{"compound": "step CH3CH2OH* → CH3CH2O* + H* on DMBD-precovered Ru(0001) (1.3 DMBD/nm²)", "system": "1.59 nm² cell, dmbd: 2,3-dimethylbutadiene", "method": "harmonic transition-state theory on optB88-vdW//rev-vdW-DF2", "remark": "the same calculation in rev-vdW-DF2 missed its lab check on clean surfaces' barriers", "log10 of the forward rate constant in s⁻¹ at 200 °C": 7.3, "log10 of the forward rate constant in s⁻¹ at 300 °C": 8.3, "log10 of the forward rate constant in s⁻¹ at 400 °C": 9.0, "log10(k_rev/s⁻¹) at 300 °C, per site at unit coverages": 2.7}
{"compound": "dissociation of adsorbed N2H4 into 2 adsorbed NH2 on Rh(111) at a Cp precoverage of 1.3 nm⁻²", "system": "supercell area of 1.57 nm²", "method": "RPBE//rev-vdW-DF2", "remark": "any barrier to entering the layer is left out", "apparent activation energy relative to the gas-phase reactant [eV]": -0.03}
{"compound": "dissociation of adsorbed CH3C(O)O into adsorbed CH2C(O)O and H on Ir(100)", "method": "optB88-vdW//rev-vdW-DF2", "remark": "not checked against measurements", "reaction energy with each species adsorbed separately [eV]": 0.02}
{"compound": "OH-terminated α-cristobalite SiO2(101) with 4.9 OH nm⁻² as single silanols", "system": "reaction Al-O-H* + SiH(NMe2)3 → Al-O-SiH(NMe2)2* + HNMe2 (next cycle's ligand exchange; following O-H* + AlMe3 → O-AlMe2* + CH4 and then O-AlMe2* + H2O → O-AlMe(OH)* + CH4 and then O-AlMe(OH)* + H2O → O-Al(OH)2* + CH4; the grafted Al is bonded to one O and one OH of the surface), cell area 1.63 nm²", "method": "RPBE//r2SCAN+rVV10", "remark": "not checked against measurements; the starting surface has a lower form", "adsorption energy prior to reaction (negative values indicate binding) [eV]": 0.15, "reaction energy with reactants and products at infinite separation [eV]": -0.55, "reaction energy from separated reactants to separated products at the most favorable site found [eV]": -0.70, "net energy change for adsorption plus surface reaction, starting from separated reactants and excluding product desorption [eV]": -0.13, "E_des of the gas-phase product [eV]": -0.42}
{"compound": "layered hexagonal AlN, held flat, with Si substituted on 6.25% of cation sites and 2.08% of cation sites left vacant for charge compensation", "system": "lattice-matched in plane to wurtzite (0001), biaxially strained by -1%, one SQS supercell (Al44Si3N48)", "method": "r2SCAN+rVV10", "volume per cation [Å3]": 18.27, "ratio of the c to the a lattice parameter": 1.467, "σin-plane, mean (+ tensile, − compressive) [GPa]": -38.2}
{"compound": "Al7InN8", "space_group": "Cm", "system": "Be-for-Al substitution (Be_Al), ordered alloy, Wyckoff position 4b, coordinated by 4 N at an average distance of 1.89 Å", "method": "HSE", "closest beryllium–nitrogen distance, charge state +1 [Å]": 1.66, "off-centre displacement of the Be atom at charge +1 [Å]": 0.46}
{"compound": "monoclinic hafnium dioxide", "system": "complex of a N-for-O substitution and a Ta-for-Hf substitution (N_O–Ta_Hf), energetically preferred configuration in each charge state", "method": "HSE", "remark": "the pair may not be bound; not checked against measurements", "V_rel (q = +3, EF = VBM) [Å3]": 0.6, "relaxation volume at charge +3, Fermi level at the bottom of the conduction band [Å3]": 0.7}
{"compound": "wurtzite ZnO with Cd on 8.33% of the cation sites", "system": "(0001) film at +1% biaxial strain, one quasi-random Zn44Cd4O48 cell, uniform polarization reversal through the layered hexagonal structure", "method": "HSE06 on r2SCAN+rVV10 geometries", "calculated electronic band gap (at the transition state) [eV]": 2.62}
{"compound": "C adatom sitting over a second-layer C, with a dangling bond and three Si back-bonds, near the SiO2 interface on polar 4H-SiC faces", "system": "0.5 Å into the amorphous SiO2 from interface 1, the Si face, (0001), of 4H-SiC against SiO2, total charge 0, reaction: among the atoms of C• + H2O, a step that breaks Si-C and O-H and forms C-H", "method": "RPBE", "remark": "one path at one site in one model; a more direct path may be much lower; the start is hardly a minimum; not checked against measurements", "Ea (forward) [eV]": 0.00}
{"compound": "reaction MoCp2Cl2* → MoCpCl2* + (Cp)* on Mo(110) precovered with 11.4 H per nm²", "system": "supercell area of 1.75 nm²", "method": "RPBE//rev-vdW-DF2", "remark": "any barrier to entering the layer is left out; DFT didn't follow the whole path", "apparent activation energy relative to the gas-phase reactant [eV]": 1.04}
{"compound": "gaseous AlFI2", "system": "name: fluorodiiodoaluminium", "method": "G0W0@ωB97X-D3(BJ)//ωB97X-D3(BJ)", "remark": "not checked against measurements", "ionisation energy of occupied level 2, counted from the highest, degenerate levels grouped [eV]": 10.5, "ionisation energy of occupied level 3, counted from the highest, degenerate levels grouped [eV]": 10.9, "ionisation energy of occupied level 4, counted from the highest, degenerate levels grouped [eV]": 11.7, "ionisation energy of occupied level 5, counted from the highest, degenerate levels grouped [eV]": 13.4, "ionisation energy of occupied level 6, counted from the highest, degenerate levels grouped [eV]": 15.4, "ionisation energy of occupied level 7, counted from the highest, degenerate levels grouped [eV]": 16.9}
{"compound": "chlorine-passivated (2×1) reconstruction of the silicon (001) surface, outside the reaction site", "system": "reaction BH3(g) → BH2* + H* (dissociative adsorption) at the two atoms of one dimer (bare Si and bare Si), 2.36 nm² supercell", "method": "HSE06-D3(BJ)//r2SCAN+rVV10 with a ωB97M-V cluster correction", "remark": "r2SCAN+rVV10 missed its lab check on barriers; a higher saddle may lie on the way; the saddle covers only a later part of the step; the saddle covers only part of the step", "activation energy of the reverse reaction [eV]": 0.10}
{"compound": "hydroxylated β-Ga2O3(010) (5.8 terminal OH/nm², 5.8 bridging OH/nm²)", "system": "Zn atom (bonded to 4 O of the surface) of the adsorbed product of the step O-H* + O-ZnEt* → (O)2Zn* + C2H6 (earlier: ZnEt2 binds at O-H and loses Et as C2H6), surface concentration Γ = 0.73 nm⁻²", "method": "r2SCAN ΔSCF on r2SCAN+rVV10 geometries", "remark": "not checked against measurements; the product may have lower forms", "Zn 2p3/2 core-level shift vs. Zn bonded to 2 C in gas-phase diethylzinc [eV]": -1.39, "initial-state part of the Zn 2p3/2 shift (relative to Zn bonded to 2 C in gaseous ZnEt2) [eV]": -0.95, "final-state (screening) part of the Zn 2p3/2 shift (relative to Zn bonded to 2 C in gaseous ZnEt2) [eV]": -0.44}
{"compound": "single Mg atom on freestanding monolayer 1H-MoSe2 with one Mo and three adjacent Se atoms removed from the upper face", "system": "deposited from above, final relaxed position", "method": "r2SCAN+rVV10", "electrons lost by Mg according to Bader charge analysis [e]": 1.57, "Hirshfeld magnetic moment of Mg [μB]": 0.00, "total spin moment of the cell [μB]": 0.0, "closest Mg–Se distance [Å]": 2.51, "closest Mg–Mo distance [Å]": 2.92}
{"compound": "the third intermediate in the aqueous cleavage of the Ge-O bond of GeF3-OSi(OH)3 (a cluster model of a silicate of Ge) by HCl", "system": "3 further explicit waters, etchant at 1 mol/L, its parts already together, associative path; at this point: adduct", "method": "ωB97M-V/SMD//B3LYP-D4", "Ge–O(leaving group) Wiberg bond index": 0.38, "IAO charge on the central Ge atom [e]": 1.69, "charge of the departing O atom in the intrinsic atomic orbital basis [e]": -0.84, "WBI(Ge–Cl, new bond)": 0.74}
{"compound": "bare platinum (111) facet", "system": "etch step XeF2(g) → F (on 1 Pt) + XeF (on 1 Pt) (XeF2 breaking its Xe-F bond), 1.07 nm² supercell", "method": "r2SCAN+rVV10", "remark": "a structure isn't fully relaxed", "interatomic F-Xe distance in the activated complex (bond cleaved by the reaction) [Å]": 2.29, "lower bound on the imaginary frequency of the first-order saddle point [cm⁻¹]": 110}
{"compound": "AlSc", "space_group": "Pm-3m", "system": "W solute, chemical-potential range limited by precipitation of the pure elements or by vacancies forming spontaneously, without other compounds as competing phases", "method": "r²SCAN", "remark": "this method missed its lab check; this route is in doubt", "Sc-rich equilibrium activation enthalpy of diffusion via V_Sc, with its most stable site as the zero of energy [eV]": 5.36, "equilibrium activation energy for diffusion by the Al vacancy mechanism, relative to its most stable site (Sc-rich limit) [eV]": 3.56, "equilibrium activation energy for diffusion by the Sc vacancy mechanism, relative to its most stable site (Al-rich limit) [eV]": 2.41, "Al-rich equilibrium activation enthalpy of diffusion via V_Al, with its most stable site as the zero of energy [eV]": 4.54}
{"compound": "the gas-phase ligand exchange Mo(N(CH3)2)4 + SiH2I2 → Mo(N(CH3)2)3I + SiH2IN(CH3)2", "method": "ωB97M-V on a saddle from the learned potential OrbMol-v2", "remark": "not checked against measurements; DFT didn't confirm this saddle", "electronic energy of the transition state for step 1 of 2 on the singlet pathway relative to the separated reactants [kJ mol⁻¹]": -10.4}
{"compound": "gas-phase adduct of CoCl2 with H2O2 preceding protonolysis to Co(OOH)Cl and HCl", "system": "S = 3/2", "method": "ωB97X-D3(BJ)", "cobalt–chlorine distance for the bond that the reaction cleaves [Å]": 2.17, "Mayer bond order of the Co–Cl bond broken in the reaction": 0.91, "hydrogen–oxygen distance for the bond that the reaction cleaves [Å]": 0.98, "Mayer bond order of the H–O bond broken in the reaction": 0.93, "r(Co–O) for the bond made in the reaction [Å]": 2.11, "Co-O Mayer bond order (bond formed by the reaction)": 0.31}
{"compound": "vanadium aluminium carbide", "space_group": "P63/mmc", "system": "Sn interstitial migration", "method": "optB86b-vdW on r2SCAN geometries", "remark": "not checked against measurements", "in-plane migration barrier, (001) plane [eV]": 1.33, "upper-bound activation energy for migration in three dimensions [eV]": 7.80, "formation energy of the highest transition state for Sn migration, referenced to bulk Sn [eV]": 5.29}
{"compound": "amorphous 1:4:1 indium-gallium-zinc oxide", "system": "O atom (of those within 4 Å) whose 1s level changes most at an O vacancy holding one H (charge +1)", "method": "HSE06 ΔSCF on r2SCAN geometries", "remark": "not checked against measurements; a learned potential made the glass; without the cell's charged background, about 0.2 eV higher per unit of positive charge; some sites include a lasting rearrangement of the glass", "mean shift in O 1s core-electron binding energy (ΔCEBE) across 24 sites, measured from the oxygen average in the defect-free film [eV]": 0.39, "Eb(O 1s, lowest of 24 sites) − Eb(O 1s, defect-free film mean) [eV]": -0.54, "highest O 1s core-level shift among 24 sites, relative to the mean O 1s binding energy of the defect-free film [eV]": 1.08, "mean core-level binding-energy shift ΔEB of O 1s (3 sites bonded to 2 Ga and 1 Zn, zero at the O average of the defect-free film) [eV]": -0.13, "mean O 1s core-level binding-energy shift over the 9 sites bonded to 3 Ga (relative to the O mean in the defect-free film) [eV]": 0.58}
{"compound": "Fe/RuAl(110) (single adatom, bare surface)", "system": "not reacted with the substrate", "method": "GGA-PBEsol", "remark": "the same calculation in r2SCAN+rVV10 missed its lab check", "−E_ads, relative to the free atom (positive for stable adsorption) [eV]": 4.74}
{"compound": "amorphous 2:1:3 indium-gallium-zinc oxide", "system": "Zn atom (bonded to 4 O; 3.80 Å from the defect) at an O vacancy holding one H (charge -1; as H on metal; the missing O was bonded to 3 In; nearest metals In at 2.1 Å, In at 2.6 Å, In at 2.6 Å, Ga at 2.6 Å and Ga at 3.1 Å)", "method": "r²SCAN", "remark": "such values missed their lab check; a learned potential made the glass; the structure isn't a minimum in HSE06; it may ionize in a larger cell; metals trap two of the electrons, and in HSE06 such forms are almost never as stable as charge +1", "⁶⁷Zn quadrupole coupling C_Q (eQV_zz/h) [MHz]": -17.8, "EFG asymmetry parameter η": 0.68}
{"compound": "aluminium nitride", "system": "Cl-for-N substitution (Cl_N), total spin moment of 0 μB in the +2 charge state and 1 μB in the +1 charge state", "method": "DD-r2SCAN + one-dimensional multiphonon theory with HSE06 coupling", "remark": "from an extrapolated curve; near or past the s-wave limit, so it only shows fast capture; such values missed their lab check badly, and real capture can be far faster", "direct multiphonon electron capture cross-section at 300 K, charge state +2 [cm²]": 3.6e-12}
{"compound": "hydroxylated (111) surface of bixbyite-type In2O3 with a bridging OH coverage of 3.4 nm⁻²", "system": "surface O atom (bonded to 3 In, and to In of the adsorbate; 0.4 Å below the adsorbate-free surface's top heavy atom) beside the adsorbed product of the step O-H* + InMe3 → O-InMe2* + CH4, surface concentration Γ = 0.56 nm⁻²", "method": "HSE06 ΔSCF on r2SCAN+rVV10 geometries", "remark": "its lab check passed, but had no case like this; the product may have lower forms", "O 1s core ionization energy (relative to the vacuum level of the surface with no adsorbate, calibrated using one experimental peak) [eV]": 533.96, "oxygen 1s core-electron binding energy shift (ΔCEBE) from the same level in the substrate [eV]": 0.13}
{"compound": "uncovered InP(110) surface", "system": "reaction MeOH → OMe* + H* (dissociative adsorption), 1.47 nm² supercell", "method": "r2SCAN+rVV10", "TS distance between the H and P atoms that become bonded [Å]": 1.55, "TS distance between the O and In atoms that become bonded [Å]": 2.12, "R(H-O) in the transition-state geometry, bond broken [Å]": 1.55, "minimum possible magnitude of the imaginary frequency at the saddle point [cm⁻¹]": 844}
{"compound": "amorphous InGaZnO4 with 6.9 OH/nm²", "system": "band of the rock of CH2 bonded to C and N (mixed with the rock of CH3 bonded to C; the higher in wavenumber of 2 such; one mode per cell) at the reacting site before the step O-H* + O-SiH2(NEt2)* → (O)2SiH2* + HNEt2 (earlier: SiH2(NEt2)2 binds at O-H and loses NEt2 as HNEt2), 1.2 nm² surface cell", "method": "GGA-PBEsol", "remark": "not checked against measurements; one small patch, and a learned potential made the glass; rough, from few k-points", "IR intensity per cell summed over both in-plane directions [km/mol]": 89}
{"compound": "barium-doped Hf0.5Zr0.5O2 in the polar Pca2_1 phase, Ba on 6.25% of cation sites with compensating V_O on 3.12% of O sites", "system": "(111) epitaxial film, biaxial strain of -2%, alloy modelled by one Hf15Zr15Ba2O62 SQS, spatially uniform switching by oxygen transit through the metal planes, via Pbcm", "method": "r2SCAN+rVV10", "remark": "not checked against measurements", "ferroelectric switching barrier [meV per formula unit]": 107.2, "energy offset of the reversed-polarization state from the starting state, without dopant migration [meV per formula unit]": -5.3, "half of the polarisation reversal 2P_s along the c-axis [μC/cm²]": 57.4, "spontaneous polarization in the film thickness direction [μC/cm²]": 34.1}
{"compound": "a single Ni adatom on Au(111) under 1.5% of biaxial tension", "method": "transition-state theory on RPBE with r2SCAN+rVV10's prefactor", "remark": "not checked against measurements", "adatom hop rate per path along the easy diffusion direction at 25 °C [s⁻¹]": 3.6e+10, "adatom hop rate per path along the easy diffusion direction at 100 °C [s⁻¹]": 9.1e+10}
{"compound": "Al(CH3)2Cl adsorbed on Al-terminated θ-CuAl2(001) precovered with 2.2 hfac per nm²", "system": "1.83 nm² cell, hfac: hexafluoroacetylacetonate", "method": "rev-vdW-DF2", "remark": "the layer rearranges into a lower form than its reference; the layer has a lower arrangement that the search missed; the search may have missed a lower arrangement of the layer", "ΔΦ_ads [eV]": -0.06, "wavenumber of the stiffest harmonic adsorbate mode [cm⁻¹]": 3029}
{"compound": "SiO2 on Si(110)", "system": "interstitial H (charge +1; 1.3 Å into the Si from the interface; nearest its centre are H at 0.0 Å, Si at 1.6 Å and Si at 1.6 Å) in a stack", "method": "PBEsol on HSE06 geometries", "remark": "atoms' shifts narrowly missed their lab check; one small model of the interface", "defect-induced Si 2p BE shift in the initial-state approximation (one atom, 3.8 Å from the defect center) [eV]": 0.40}
{"compound": "amorphous Ga-Zn oxide (Ga:Zn = 5:1)", "system": "O atom (bonded to 2 Ga and 1 Zn; to 1 Ga and 2 Zn without the defect; 2.57 Å from the defect) at an O vacancy (charge +2; the missing O was bonded to 3 Ga; nearest metals Ga at 1.9 Å, Ga at 2.6 Å, Ga at 2.8 Å, Ga at 3.0 Å and Ga at 3.0 Å)", "method": "r²SCAN", "remark": "not checked against measurements; a learned potential made the glass; includes a lasting rearrangement of the glass; without the cell's charged background, about 0.2 eV higher per unit of positive charge; with the core hole its sign may differ", "initial-state O 1s core-level binding energy shift relative to the O average in the defect-free film [eV]": 0.18, "O 1s BE shift (initial state only, same atom, defective minus pristine) [eV]": 0.76}